Calculated properties

Within r²SCAN, orthorhombic Ba₃Pt₂Zn₉ (Immm) is found to have an average atomic basin volume of barium from Bader analysis of 28.2 Å³, an average atomic basin volume of platinum from Bader analysis of 27.8 Å³ and an average atomic basin volume of zinc from Bader analysis of 19.3 Å³.
monoclinic Lu₂Te₄O₁₁ (C2/c) was studied in r²SCAN, where its average atomic basin volume of lutetium from Bader analysis equals 11.5 Å³, its average atomic basin volume of tellurium from Bader analysis equals 17.2 Å³ and its average atomic basin volume of oxygen from Bader analysis equals 13.5 Å³.
Within r²SCAN, Hf3Cu4Si4 (Immm) is found to have an average atomic basin volume of hafnium from Bader analysis of 13.8 Å³, an average atomic basin volume of copper from Bader analysis of 12.9 Å³ and an average atomic basin volume of silicon from Bader analysis of 16.7 Å³.
orthorhombic CsCaHfF₇ (Cmcm) was studied in r²SCAN, where its average atomic basin volume of cesium from Bader analysis equals 34.8 Å³, its average atomic basin volume of calcium from Bader analysis equals 11.5 Å³, its average atomic basin volume of hafnium from Bader analysis equals 9.4 Å³ and its average atomic basin volume of fluorine from Bader analysis equals 15.8 Å³.
trigonal BiPtAlO₆ (P3̄1c) was studied in r²SCAN, where its average atomic basin volume of bismuth from Bader analysis equals 13.5 Å³, its average atomic basin volume of platinum from Bader analysis equals 11.9 Å³, its average atomic basin volume of aluminum from Bader analysis equals 3.1 Å³ and its average atomic basin volume of oxygen from Bader analysis equals 11.9 Å³.
monoclinic CaLa₈Ru₄ (C2/m) was studied in r²SCAN, where its average atomic basin volume of calcium from Bader analysis equals 37.8 Å³, its average atomic basin volume of lanthanum from Bader analysis equals 31.8 Å³ and its average atomic basin volume of ruthenium from Bader analysis equals 32.0 Å³.
hexagonal GdPd₂Al₃ (P6/mmm) was studied in r²SCAN, where its average atomic basin volume of gadolinium from Bader analysis equals 18.0 Å³, its average atomic basin volume of palladium from Bader analysis equals 25.6 Å³ and its average atomic basin volume of aluminum from Bader analysis equals 12.2 Å³.
monoclinic CsLiGaI₃ (P2₁/m) was studied in r²SCAN+rVV10, where its average atomic basin volume of cesium from Bader analysis equals 40.2 Å³, its average atomic basin volume of lithium from Bader analysis equals 4.2 Å³, its average atomic basin volume of gallium from Bader analysis equals 25.1 Å³ and its average atomic basin volume of iodine from Bader analysis equals 54.8 Å³.
Within r²SCAN, rhombohedral Na₃Sc₃TiS₈ (R3̄m) is found to have an average atomic basin volume of sodium from Bader analysis of 9.1 Å³, an average atomic basin volume of scandium from Bader analysis of 10.0 Å³, an average atomic basin volume of titanium from Bader analysis of 9.0 Å³ and an average atomic basin volume of sulfur from Bader analysis of 30.7 Å³.
Within r²SCAN, Sc6Pd5Ga (Cmmm) is found to have an average atomic basin volume of scandium from Bader analysis of 11.1 Å³, an average atomic basin volume of palladium from Bader analysis of 25.4 Å³ and an average atomic basin volume of gallium from Bader analysis of 23.3 Å³.
orthorhombic CsMn₂O₄ (Pmmn) was studied in r²SCAN+U, where its average atomic basin volume of cesium from Bader analysis equals 35.1 Å³, its average atomic basin volume of manganese from Bader analysis equals 7.6 Å³ and its average atomic basin volume of oxygen from Bader analysis equals 13.7 Å³.
orthorhombic CaAgGe (Pnma) was studied in r²SCAN, where its average atomic basin volume of calcium from Bader analysis equals 14.1 Å³, its average atomic basin volume of silver from Bader analysis equals 24.5 Å³ and its average atomic basin volume of germanium from Bader analysis equals 25.8 Å³.
CaCuSi (P-6m2) was studied in r²SCAN, where its average atomic basin volume of calcium from Bader analysis equals 14.0 Å³, its average atomic basin volume of copper from Bader analysis equals 20.5 Å³ and its average atomic basin volume of silicon from Bader analysis equals 25.5 Å³.
Within r²SCAN, rhombohedral RbZn₂In₂F₇ (R32) is found to have an average atomic basin volume of rubidium from Bader analysis of 28.6 Å³, an average atomic basin volume of zinc from Bader analysis of 11.8 Å³, an average atomic basin volume of indium from Bader analysis of 31.2 Å³ and an average atomic basin volume of fluorine from Bader analysis of 17.2 Å³.
monoclinic Rb₂IrTe₃O₁₂ (C2/m) was studied in r²SCAN, where its average atomic basin volume of rubidium from Bader analysis equals 27.1 Å³, its average atomic basin volume of iridium from Bader analysis equals 12.2 Å³, its average atomic basin volume of tellurium from Bader analysis equals 8.6 Å³ and its average atomic basin volume of oxygen from Bader analysis equals 14.0 Å³.
tetragonal MgP (P4₂/mnm) was studied in r²SCAN, where its average atomic basin volume of magnesium from Bader analysis equals 7.0 Å³ and its average atomic basin volume of phosphorus from Bader analysis equals 38.1 Å³.
tetragonal CaLaMg₂Ni (P4/mmm) was studied in r²SCAN, where its average atomic basin volume of calcium from Bader analysis equals 21.1 Å³, its average atomic basin volume of lanthanum from Bader analysis equals 30.7 Å³, its average atomic basin volume of magnesium from Bader analysis equals 19.4 Å³ and its average atomic basin volume of nickel from Bader analysis equals 46.4 Å³.
orthorhombic MgPt₂Si (Cmcm) was studied in r²SCAN, where its average atomic basin volume of magnesium from Bader analysis equals 5.4 Å³, its average atomic basin volume of platinum from Bader analysis equals 22.9 Å³ and its average atomic basin volume of silicon from Bader analysis equals 10.4 Å³.
Within r²SCAN, Li8Pr7Ge10 (Cmmm) is found to have an average atomic basin volume of lithium from Bader analysis of 3.6 Å³, an average atomic basin volume of praseodymium from Bader analysis of 22.9 Å³ and an average atomic basin volume of germanium from Bader analysis of 33.2 Å³.
monoclinic ScCo₃Zn₉ (C2/m) was studied in r²SCAN, where its average atomic basin volume of scandium from Bader analysis equals 11.8 Å³, its average atomic basin volume of cobalt from Bader analysis equals 13.3 Å³ and its average atomic basin volume of zinc from Bader analysis equals 14.2 Å³.
Within r²SCAN, hexagonal Sc₃Ru₃SiSb₂ (P6̄2m) is found to have an average atomic basin volume of scandium from Bader analysis of 10.7 Å³, an average atomic basin volume of ruthenium from Bader analysis of 20.3 Å³, an average atomic basin volume of silicon from Bader analysis of 12.9 Å³ and an average atomic basin volume of antimony from Bader analysis of 26.2 Å³.
Within r²SCAN+rVV10, Fr4FeGa3S8 (P1) is found to have an average atomic basin volume of francium from Bader analysis of 42.8 Å³, an average atomic basin volume of iron from Bader analysis of 12.0 Å³, an average atomic basin volume of gallium from Bader analysis of 12.2 Å³ and an average atomic basin volume of sulfur from Bader analysis of 34.7 Å³.
orthorhombic Rb₂GdCl₅ (Pnma) was studied in r²SCAN+rVV10, where its average atomic basin volume of rubidium from Bader analysis equals 26.2 Å³, its average atomic basin volume of gadolinium from Bader analysis equals 16.3 Å³ and its average atomic basin volume of chlorine from Bader analysis equals 31.8 Å³.
Within r²SCAN+U, rhombohedral RbNpF₆ (R3̄) is found to have an average atomic basin volume of rubidium from Bader analysis of 25.7 Å³, an average atomic basin volume of neptunium from Bader analysis of 14.9 Å³ and an average atomic basin volume of fluorine from Bader analysis of 16.1 Å³.